Task: estimate the r2SCAN+rVV10 result for an F atom (bonded to 3 Ru of the surface; one of 3 alike) of the adsorbed product of the step WF4* → WF3* + F* (earlier: WF6 dissociates at its bond to F, then the fragment gives F to the face) on adsorbate-free Ru (0001) facet (coverage 0.99 per nm²) (remark: the product may have lower forms).
Answer: shortest F–Ru bond length to the surface 2.21 angstrom, d_max(F–Ru_surf) 2.25 angstrom and perpendicular height above the outermost heavy atom of the adsorbate-free substrate 1.6 angstrom